DFT results

DD-PBE0 on HSE06 geometries run on wurtzite AlN in P63mc, Mg on Al's site next to a vacancy of Al, charge 0, spin 1, about Cs symmetry, nucleus: N with 2 Al at 1.85 Å and 1 Mg at 2.02 Å, 3.5 Å from the atom with the most spin (remark: the ground state is unsure; may be spin-contaminated) finished: ¹⁴N Fermi contact hyperfine constant = -9.13 MHz, nitrogen-14 anisotropic hyperfine parameter (A∥ − a)/2 = -17.8 MHz, quadrupolar coupling constant C_Q for nitrogen-14 = 6.66 MHz, spin density integrated over the atom's Voronoi cell = -0.803 electrons